First-principles data

r²SCAN gives cleavage fracture on a (100) plane decorated with O_N substitutional defects in cubic TiN (Fm-3m, cubic) (2.79 O per nm² or 1 per 4 primitive cells of the plane, neutral cell, cut between atomic planes 2.12 Å apart, with Ti and N outermost on both sides) (remark: not checked against measurements) a W<sub>sep</sub>(with O) − W<sub>sep</sub>(pure) per O atom for rigid cleavage of -0.30 eV, an ideal cleavage strength (rigid separation) of 30.9 GPa and a relative change in peak traction with respect to the pure crystal of -3.5 %.